[HSE06 ΔSCF on r2SCAN+rVV10 geometries] amorphous SiO2 with 4.1 OH per nm², C atom (in C7H9O2Si; bonded to 3 H and O) of the adsorbed product of the step O-SiPh(OMe)2* + H2O → O-SiPh(OH)(OMe)* + MeOH (earlier: SiPh(OMe)3 binds at O-H and loses OMe as MeOH), coverage 0.69 per nm² (remark: its lab check passed, but had no case like this; one small patch, and a learned potential made the glass; the surface is metastable, as it has a lower form; the product may have lower forms): binding energy E_b of the carbon 1s level with respect to the vacuum level of the surface without adsorbates (calibrated to one measured line) = 292.49 eV